Crystal; Symmetry; Case; Method; Remark; Principal ²⁹Si hyperfine value (smallest in size) [MHz]; Principal ²⁹Si hyperfine value (middle in size) [MHz]; Principal ²⁹Si hyperfine value (largest in size) [MHz]
zinc-blende carborundum; -; Au substituting for Si (AuSi), 3C polytype, charge +2, spin 1/2, about C3v symmetry, nucleus: Si with 4 C at 1.88 to 1.89 Å, 3.43 Å from the atom with the most spin, mean of 3 alike; HSE06 hybrid DFT; the isotropic part lacks core polarization; 2.07; 2.71; 2.86
diamond cubic elemental silicon; Fd-3m, cubic; Au-Se pair (AuSi–SeSi), charge +2, spin 1/2, about Cs symmetry, nucleus: Si with 3 Si at 2.32 to 2.35 Å and 1 Au at 2.41 Å, with the most spin; HSE06 hybrid DFT; the isotropic part lacks core polarization; -37.4; -38.4; -131